Simulation summary

* V<sub>5</sub>CdC<sub>2</sub> [Immm]: PET-OMat-S (machine-learned potential) B<sub>0</sub> 180 GPa
* HfBi [P2<sub>1</sub>3]: HSE12 B<sub>0</sub> 107 GPa
* ScV<sub>2</sub>B<sub>6</sub> [P6/mmm]: HSE B<sub>0</sub> 268 GPa
* AlRuO<sub>3</sub> [Pm-3m]: MACE-MPA-0 (machine-learned potential) B<sub>0</sub> 156 GPa
* SiSb<sub>4</sub>Se<sub>7</sub> [P-3m1]: rev-vdW-DF2 B<sub>0</sub> 39 GPa
* Pb<sub>4</sub>P<sub>5</sub>N<sub>3</sub> [R3]: PET-OMat-S (machine-learned potential) B<sub>0</sub> 24 GPa
* Zn<sub>3</sub>Hg<sub>4</sub>STe<sub>6</sub> [R3m]: Stillinger-Weber (force field) B<sub>0</sub> 48 GPa
* VMo3B4 [Cmc21], Cmc21 order with 50% unlike pairs: GGA-PBEsol B<sub>0</sub> 318 GPa
* Hf3ZrBi2As2 [P3m1]: r²SCAN B<sub>0</sub> 111 GPa
* HfV<sub>3</sub> [P4/nmm]: GGA-PBEsol B<sub>0</sub> 158 GPa
* Co2NiAg3 [P3m1]: EAM (force field) B<sub>0</sub> 134 GPa
* xenon [Fm-3m]: rVV10 B<sub>0</sub> 6 GPa [expt.: Xe (fcc, Fm-3m): bulk modulus 3.6 GPa]